Calculated properties

r2SCAN run on TaTiO₄ (space group I4₁md), substitutional Mn on the Ti site (MnTi), 1 in 6 finished: density of states within about 0.4 eV of the Fermi energy = 0.201 states/eV per atom, degree of spin polarisation around EF = 79.83 %, net spin magnetic moment per cell = 9 μ_B, max. atomic spin moment ms = 4.043 μ_B
PBE run on MoWTaN₃ (space group P3m1), neutral W vacancy (VW), 24-atom cell finished: density of states within about 0.4 eV of the Fermi energy = 0.272 states/eV per atom
PBE run on kappa-AlFe₃C (space group Pm-3m) finished: density of states within about 0.4 eV of the Fermi energy = 0.960 states/eV per atom, degree of spin polarisation around EF = -39.03 %, max. atomic spin moment ms = 0.903 μ_B
r2SCAN run on Pt₈Ti (space group I4/mmm), substitutional Ni on the Pt site (NiPt) (next to 11 Pt and 1 Ti), 12.5% Ni finished: density of states within about 0.4 eV of the Fermi energy = 0.853 states/eV per atom